DFT results

At the r2SCAN+rVV10 level, XeF<sub>2</sub> adsorbed on OH-terminated amorphous SiO<sub>2</sub> (4.1 OH nm⁻²) (molecularly adsorbed at 0.69 per nm²) (remark: one small patch, and a learned potential made the glass; the surface is metastable, as it has a lower form; at best metastable, as a reacted form is lower in r2SCAN+rVV10) shows a min. d(H···F), H-bond with surface O-H as the donor of 1.88 Å and a largest change in Xe–F bond distance upon adsorption of 0.047 Å.